DFT results

Within DD-PBE0 on HSE06 geometries, the Si-Zr pair (SiAl–ZrAl) in aluminum nitride (charge +1, spin 1/2, about C1 symmetry, nucleus: Al with 4 N at 1.86 to 1.89 Å, 3.14 Å from the atom with the most spin) (remark: the isotropic part lacks core polarization) is found to have a ²⁷Al isotropic hyperfine coupling constant of 15.4 MHz and a ²⁷Al anisotropic hyperfine constant b (A∥ = a + 2b) of 1.54 MHz.